the reaction 7/2 [Al(N(CH3)2)3]2(g) + [NiCl2]2(g) → Ni2Al3(s) + 4 Al(N(CH3)2)2Cl(g) + 13 CH3NCH2(g) + 13/2 H2(g)
functional: RPBE//rev-vdW-DF2
remark: this method missed its lab check, putting depositions too far uphill
electronic energy of reaction: 9.47 eV
ΔrG at 200 °C, pi = 1 bar for every gas: -7.38 eV
ΔrG at 300 °C, pi = 1 bar for every gas: -10.37 eV
ΔrG at 400 °C, pi = 1 bar for every gas: -13.37 eV